Ti5Re4Rh intermetallic in P4/mmm, No. 123 was studied in r2SCAN, where its ε_1 at 633 nm equals 3.7 and its imaginary permittivity ε″ at 633 nm equals 22.
Within r2SCAN, SrAu10In in Pmmm is found to have an ε_1 at 633 nm of -8.2 and an imaginary permittivity ε″ at 633 nm of 13.
Within r2SCAN, Ti3Mo2Pt intermetallic in Cmmm, No. 65 is found to have an ε_1 at 633 nm of -3.4 and an imaginary permittivity ε″ at 633 nm of 26.
copper antimonide (Cu8Sb) in I4/mmm, No. 139 was studied in r2SCAN, where its ε_1 at 633 nm equals -13 and its imaginary permittivity ε″ at 633 nm equals 10.
Within r2SCAN, nickel ruthenium copper germanide (NiRuCuGe) in F-43m, No. 216 is found to have an ε_1 at 633 nm of -1.7 and an imaginary permittivity ε″ at 633 nm of 16.
ScNi4Ge2 in P42/mnm was studied in r2SCAN, where its ε_1 at 633 nm equals -6.8 and its imaginary permittivity ε″ at 633 nm equals 19.
Within r2SCAN, Mn3Ni5 intermetallic in Cmmm, No. 65 is found to have an ε_1 at 633 nm of 3.1 and an imaginary permittivity ε″ at 633 nm of 46.
Within r2SCAN, Ti2ZnC MAX phase is found to have an ε_1 at 633 nm of 2.9 and an imaginary permittivity ε″ at 633 nm of 12.
CaZn2In in Pmma was studied in r2SCAN, where its ε_1 at 633 nm equals -11 and its imaginary permittivity ε″ at 633 nm equals 27.
Within r2SCAN, MgPtAg2 intermetallic in P4/mmm, No. 123 is found to have an ε_1 at 633 nm of -11 and an imaginary permittivity ε″ at 633 nm of 9.9.
Within r2SCAN, Sc4RhPd2In intermetallic in R-3m, No. 166 is found to have an ε_1 at 633 nm of -1.8 and an imaginary permittivity ε″ at 633 nm of 9.1.
Within r2SCAN, Sr2CuZn3Ge4 in P-4m2 is found to have an ε_1 at 633 nm of 4.9 and an imaginary permittivity ε″ at 633 nm of 13.